{"compound": "aqueous Ge-Se scission with H₃PO₄ as the etching species (GeH₂(OH)-SeGeH₃ cluster for GeSe)", "system": "direct reaction in 1 M etchant without forming an adduct, 3 extra explicit solvent waters", "method": "ωB97M-V/C-PCM//B3LYP-D4", "remark": "this method missed its lab check; the change with temperature is unreliable; rough, as its top isn't a saddle", "common logarithm of the transition-state theory (TST) rate per bond per second in 1 molar etchant at 80 °C": -1.2, "common logarithm of the transition-state theory (TST) rate per bond per second in 1 molar etchant at 160 °C": -0.5}
{"compound": "Si–Ge bond cleavage in Si(GeH₃)(OH)₂-GeH₃ (a cluster model of SiGe) by OH⁻ in aqueous solution", "system": "no additional explicit H2O molecules, 1 mol/L etchant, associative route", "method": "ωB97M-V/C-PCM//B3LYP-D4", "remark": "this method missed its lab check; the change with temperature is unreliable; with so few waters the barrier may be far off; ωB97M-V's barriers for Ge and SiGe are far above those from measured etch rates", "common logarithm of the transition-state theory (TST) rate per bond per second in 1 molar etchant at 80 °C": 5.4}